First-principles data

According to r2SCAN meta-GGA, Hf$_{2}$PbC MAX phase has an E$_{f}$ of -0.73 eV atom⁻¹.
At the r²SCAN+rVV10 level, the Na$_{2}$Sn$_{2}$S$_{3}$ (111) surface in I2$_{1}$3, #199 (remark: may be polar) shows an E$_{surf}$ of 0.51 J m⁻².
At the isotropic Eliashberg theory in r²SCAN level, LiAl in Pmma, #51 (spin-orbit: if heavy) shows an isotropic Eliashberg T$_{c}$ (r2SCAN, SOC-corrected where applicable) of 0.0 K.
According to HSE06 hybrid DFT, In$_{2}$HfO$_{5}$ in Pnma, #62 has an aa component of the lattice thermal conductivity tensor at 300 K (phonon Boltzmann equation, DFT-HSE06) of 2.90 W/m·K, a HSE06 phonon thermal conductivity in the b direction at 300 K from Boltzmann transport theory of 2.70 W/m·K, a lattice thermal conductivity along the c axis at 300 K (BTE, HSE06) of 2.05 W/m·K, a thermal-conductivity-weighted median phonon mean free path at 300 K from HSE06 BTE calculations of 15.0 nm, a directionally averaged lattice thermal conductivity κ$_{L}$ of the isotopically pure crystal at 300 K from the HSE06 phonon BTE of 2.56 W/m·K and a fraction of the scattering of heat-carrying phonons arising from four-phonon (4ph) processes in an HSE06 Boltzmann transport calculation at 300 K of 8.3 %.
At the r2SCAN meta-GGA level, the Mg$_{5}$HgSi (113) surface in P4/mmm, #123 shows an E$_{surf}$ of 0.74 J m⁻².
At the r²SCAN+rVV10 level, the MgTiN$_{2}$ (110) surface in I$\bar{4}$2d, #122 shows an ionization potential of 4.51 eV.
At the HSE06 hybrid DFT level, rutile PbO$_{2}$ shows an E$_{f}$ of -0.75 eV atom⁻¹. In the lab, it shows a formation enthalpy of -277.4 kJ/mol (plattnerite, 298.15 K).
According to HSE06 hybrid DFT, Al$_{4}$Si$_{3}$O$_{12}$ in Pmma, #51 has a computed energy band gap of 6.13 eV.
At the r2SCAN meta-GGA level, delafossite CuAlO$_{2}$ in R$\bar{3}$m, #166 shows a mode-averaged longitudinal polar-optical phonon energy of 84 meV, an electronic dielectric constant used for the polaron calculation of 5.25 and a total (electronic + ionic) dielectric constant used for polaron modeling of 9.1.
At the r2SCAN meta-GGA level, PaOs$_{2}$ in Fd$\bar{3}$m, #227 shows an E$_{f}$ of -0.28 eV atom⁻¹.
At the G0W0@r²SCAN level, Pd$_{2}$HfS$_{6}$ in P$\bar{3}$m1, #164 (start: r²SCAN, carriers: electrons) shows a G₀W₀ conduction-band effective mass in the light-mass direction of 0.41 m0, a largest principal electron effective mass (G₀W₀) of 9.52 m0, an assured DOS mass m$_{d}$* for electrons from G₀W₀ of 2.67 m0, a G0W0 Fermi surface complexity factor for electrons of 11.4 and an assured G₀W₀ conduction-band complexity factor of 8.9.
According to r2SCAN meta-GGA, the LiSrAlSb$_{2}$ (11$\bar{1}$) surface in P2/m, #10 has an ionization potential of 3.97 eV.
At the r2SCAN meta-GGA level, the (101) surface of Ag2Zn3ThTe2O12 in I41/acd (remark: perhaps lowered by a distortion) shows an E$_{surf}$ of 0.97 J m⁻².
At the r²SCAN, of the electrons alone, at long wavelengths level, Li$_{3}$MgZrNb$_{3}$W$_{4}$O$_{24}$ in R3, #146 shows an optical birefringence of 0.058 and an index of refraction of 2.226.
According to r2SCAN meta-GGA, CrNiSb2 in P-3m1 has a crystal density of 7.65 g/cm3, a decomposition energy ΔE$_{d}$ (compound minus competing phases) of 44 meV per atom, an E$_{coh}$ per atom of 3.46 eV atom⁻¹ and a total density of states (TDOS) at E$_{F}$ of 0.45 per eV per atom.
According to phonons at Γ and the response to a field (r²SCAN+rVV10), NaAlSn$_{4}$Ge in P1, #1 (temperature: 900, bands: hse06, carriers: holes, doping: 19) has an AMSET input static dielectric constant ε$_{0}$ of 18.7 and an effective polar phonon energy of 13 meV.
According to r²SCAN+U, VSi(BO$_{3}$)$_{2}$ in R$\bar{3}$, #148 has a crystal density of 3.86 g/cm3 and a decomposition energy ΔE$_{d}$ (compound minus competing phases) of 50 meV per atom.
At the r²SCAN+rVV10 level, Tl$_{2}$CdZrSe$_{4}$ in I$\bar{4}$2m, #121 shows a mean atomic volume of 27.8 Å³ per atom.
According to r²SCAN with spin-orbit coupling, BaFe3NiP12 in R-3 has an E$_{g}$ (r2SCAN+SOC) of 0.00 eV.
According to r2SCAN meta-GGA, YSi8O in R-3m has an E$_{f}$ of -0.70 eV atom⁻¹.
According to r2SCAN meta-GGA, the La$_{3}$Ge$_{6}$N$_{11}$ (111) surface in P4bm, #100 (remark: may be polar) has an E$_{surf}$ of 1.50 J m⁻².
At the r2SCAN meta-GGA level, the NdCrOS$_{2}$ (201) surface in C2/m, #12 (remark: may be polar) shows an E$_{surf}$ of 0.96 J m⁻².
According to r2SCAN meta-GGA, SrGa$_{2}$O$_{4}$ in P2$_{1}$, #4 has a crystal density of 4.78 g/cm3, a decomposition energy ΔE$_{d}$ (compound minus competing phases) of 7 meV per atom and an E$_{coh}$ per atom of 5.14 eV atom⁻¹.
At the r2SCAN meta-GGA level, the (010) surface of marcasite-type FeSe2 in Pnnm (no spin) shows an E$_{surf}$ of 1.13 J m⁻².